Computed values

crystal, symmetry, system, functional, remark, ΔE_sub [eV]
WMoS2Te2, P3m1, "V substituting for W, 1 in 4", rVV10, -, -0.61
GaAlN2, P1, "C substituting for N (site 3 of 6), 1 in 12", DFT-r2SCAN, -, 4.67
LaCu2Ge2, I4/mmm, "Ru substituting for Cu, 1 in 10", PET-OMat-S (machine-learned potential), -, 0.18
Te-I, -, "substitutional arsenic (As_{Te}), +1.2% biaxial strain in the (0001) plane, 1/27 doping", PET-OMat-S (machine-learned potential), doubtful: it includes the strain energy of another functional's geometry, 0.38
ordered Ge₀.₅Si₄.₅C, "Pm, #6", "substitutional gallium impurity at the silicon site (Ga_{Si}) (site 3 of 9), 1/18 substitution", DFT (LDA), doubtful: it includes the strain energy of another functional's geometry, -0.18
Ti₂CdPb, "Pmmm, #47", "substitutional aluminum impurity at the cadmium site (Al_{Cd}), 1/8 substitution", SevenNet-l3i5 (machine-learned potential), -, -0.89
WVO₄, "P6̄m2, #187", "substitutional phosphorus impurity at the oxygen site (P_{O}) (next to 3 W), 1/16 substitution", PBE+D3(BJ), -, 4.19
Cd₂ZnS₃, "P3m1, #156", "substitutional gallium impurity at the zinc site (Ga_{Zn}), 1/4 substitution", DFT-PBE, -, 0.99
LiNiGa₂, "Fm3̄m, #225", "substitutional ruthenium impurity at the nickel site (Ru_{Ni}), 1/8 substitution", DFT-r2SCAN, -, 0.07
Fe₂As, "P4/nmm, #129", "substitutional nickel impurity at the iron site (Ni_{Fe}) (12-fold site), 1/16 substitution", DFT-r2SCAN, doubtful: it includes the strain energy of another functional's geometry, -0.07
La2O3, C2/m, "N substituting for O (4-fold site), under -2.4% of biaxial strain in the (10-10) plane, 1 in 24", DFT (LDA), -, 5.84
BaCa₃Zn₂N₄, "Amm2, #38", "substitutional carbon impurity at the nitrogen site (C_{N}) (site 2 of 4), 1/12 substitution", PW91, doubtful: it includes the strain energy of another functional's geometry, 3.20
InGa2Al3P6, Cm, "Si substituting for Ga (site 2 of 2), 1 in 6", DFT-PBEsol, doubtful, 1.15
CuPt-ordered Ga₀.₅Al₀.₅As, -, "substitutional zinc impurity at the gallium site (Zn_{Ga}), 1/7 substitution", PET-OMAD-S (machine-learned potential), -, 0.59
ordered GeSe₀.₇₅S₀.₂₅, -, "substitutional antimony impurity at the sulfur site (Sb_{S}) in a sheet, 1/4 substitution", PET-OMat-S (machine-learned potential), -, 1.38
BaMg₂Bi₂, "P3̄m1, #164", "substitutional arsenic impurity at the bismuth site (As_{Bi}), 1/12 substitution", PET-OMAD-S (machine-learned potential), -, -0.57
C15 SrPd₂, -, "substitutional silver impurity at the palladium site (Ag_{Pd}), 1/16 substitution", DFT-r2SCAN, doubtful: it includes the strain energy of another functional's geometry, 0.57
ordered Hg₀.₇₅Zn₀.₂₅Te, "P4̄3m, #215", "substitutional iodine impurity at the tellurium site (I_{Te}), 1/16 substitution", SCAN, doubtful: it includes the strain energy of another functional's geometry, 0.27
zinc-blende AlP, F-43m, "S substituting for P, 1 in 27", DFT-PBE, doubtful, 0.17
CaCdGeP₂, "P6₃mc, #186", "substitutional gold impurity at the cadmium site (Au_{Cd}), 1/6 substitution", DFT-PBEsol, -, 0.31
ordered Ge₀.₅Si₀.₅S₂, "I4̄, #82", "substitutional chlorine impurity at the sulfur site (Cl_{S}), 1/20 substitution", DFT (LDA), doubtful: it includes the strain energy of another functional's geometry, 0.47
Cd₂HgSTe₂, "P3m1, #156", "substitutional bismuth impurity at the tellurium site (Bi_{Te}) (next to 1 Cd and 3 Hg), 1/8 substitution", DFT-r2SCAN, -, 1.28
ordered Ga₀.₆Al₀.₄As, "Cm, #8", "substitutional cadmium impurity at the gallium site (Cd_{Ga}) (site 1 of 3), 1/9 substitution", DFT (LDA), doubtful: it includes the strain energy of another functional's geometry, 1.07
SnGeSeTe, R3m, "Sb substituting for Te, 1 in 7", DFT-PBEsol, doubtful, 0.61